Computed values

## amorphous InGaZnO4 quenched at 3 K/ps, O atom (bonded to 1 In, 1 Ga and 1 Zn; to 1 In and 3 Zn without the defect; 1.64 Å from the defect) at an O vacancy holding one H (charge +1; as H on metal; the missing O was bonded to 1 In, 1 Ga and 1 Zn; nearest metals In at 1.7 Å, Ga at 2.1 Å, Zn at 2.2 Å, Zn at 2.8 Å and Ga at 3.0 Å)
r2SCAN meta-GGA results
remark: such values missed their lab check; a learned potential made the glass
¹⁷O QCC (C_Q): 5.07 MHz
electric field gradient asymmetry parameter: 0.72